Calculated properties

r2SCAN+rVV10 gives the (110) face of Cr₂MoW₃ (P4/mmm) (8.6 Å thick) a calculated bandgap energy of 0.0 eV.